H at an interstitial site in amorphous In-Zn oxide (In:Zn = 1:2 at. ratio) (model 6 (156 atoms/cell), Fermi level at EC, reservoir ½H₂) was studied in r2SCAN meta-GGA (remark: a learned potential made the glass; not checked against measurements), where its defect formation energy at the lowest-energy site, q = +1 equals -1.32 eV and its minimum formation energy across sites in the -1 charge state, excluding non-hydride configurations at -1 equals 0.87 eV.
A Hf atom (in C8H20HfN2; bonded to 2 N, and to 2 O of the surface) of the adsorbed product of the step O-H* + O-Hf(NEt2)3* → (O)2Hf(NEt2)2* + HNEt2 (earlier: Hf(NEt2)4 binds at O-H and loses NEt2 as HNEt2) on amorphous SiO₂ with 4.1 OH groups/nm² (adsorption density 0.69 nm⁻²) was studied in PBEsol ΔSCF on r2SCAN+rVV10 geometries (remark: its lab check passed, but had no case like this; one small patch, and a learned potential made the glass; the surface is metastable, as it has a lower form; its calibration, in a metal, may not carry over; the product may have lower forms; less sure for a transition metal in a compound), where its hafnium 4f7/2 ionisation energy referred to the adsorbate-free surface's vacuum level after calibration against a single measured line equals 20.71 eV.
The 13 O atoms (those within 4 Å of the defect) at an O vacancy holding one H (charge +1; as H on metal; the missing O was bonded to 3 Ga; nearest metals Ga at 1.7 Å, Ga at 1.9 Å, Ga at 2.5 Å, Ga at 3.1 Å and Ga at 3.5 Å) in a-Ga₂O₃ was studied in r2SCAN meta-GGA (remark: not checked against measurements; a learned potential made the glass; without the cell's charged background, about 0.2 eV higher per unit of positive charge), where its mean O 1s binding energy shift in the initial-state approximation, relative to the same atoms without the defect equals 0.18 eV.
Hf in place of one Mo atom 4.0 Å below the stepped Mo(321) surface was studied in BEEF-vdW on rescaled rev-vdW-DF2 geometries (remark: the same calculation in rev-vdW-DF2 missed its lab check on pure metals), where its substitutional energy of Hf at the Mo site (μ_Hf and μ_Mo from the pure solids) equals -0.42 eV.
the reactant complex of the gas-phase ligand exchange Si(CH3)3(N(CH3)2) + BH3 → SiH(CH3)3 + BH2N(CH3)2 (singlet state) was studied in ωB97X-D3(BJ), where its relative entropy at 298 K and 1 bar (vs. separated reactants) equals -175.2 J/(mol K) and its q_Hirshfeld (first reactant fragment) equals 0.39 e.
Within PBE0-D3(BJ) on r2SCAN+rVV10 geometries, the reaction P=O + NH3 → P(NH2)-OH of one molecule with one P=O bond in Si₃₂P₄O₇₄ model of phosphosilicate glass with one phosphorus atom per eight silicon atoms (arithmetic mean across 3 typical bonds) (remark: barely checked against measurements; the glass is a bond-switching model; probably about 0.2 eV too low, to judge by coupled cluster on molecules; at some sites it includes the molecule's move from another atom, where it may react more easily) is found to have an activation barrier ΔE‡ referenced to the molecule's most stable precursor state at the bond of 1.88 eV.
Within scalar-relativistic r2SCAN, an isolated pair of neutral As and Sn atoms (lowest electronic state found, spin-unrestricted) is found to have a spin-squared expectation value ⟨S²⟩ at 0.7 Å of 0.76, a spin-squared expectation value ⟨S²⟩ at 0.8 Å of 0.75, a spin-squared expectation value ⟨S²⟩ at 0.9 Å of 0.75, a spin-squared expectation value ⟨S²⟩ at 1 Å of 0.75, a spin-squared expectation value ⟨S²⟩ at 1.1 Å of 0.75 and a spin-squared expectation value ⟨S²⟩ at 1.2 Å of 0.75.
Within r2SCAN meta-GGA, interstitial N₂ in a-InGaZnO with In:Ga:Zn = 1:3:2 (mean of sites neighboring voids, εF at the CBM, chemical potential set by N₂ gas) (remark: a learned potential made the glass; not checked against measurements; without dispersion) is found to have a formation energy in charge state 0 of 0.92 eV.